DFT results

Crystal, Symmetry, Case, Theory, Remark, Result
tetragonal In3Ru, P4_2/mnm, "(110) biaxial strain, ε = +2%", HSE03, -, theoretical minimum vertical band gap 0.761 eV
triclinic BiHgCsBr3Cl3, P1, -, r2SCAN+D4, doubtful: it includes the strain energy of another functional's geometry, heat of formation -1.3 eV per atom
YCuBC, P4/nmm, -, r2SCAN, -, density of states within about 0.2 eV of the Fermi energy 0.251 states/eV per atom
orthorhombic MgBaSi, Pnma, -, r2SCAN, -, Debye temperature ΘD from the average sound velocity 267.8 K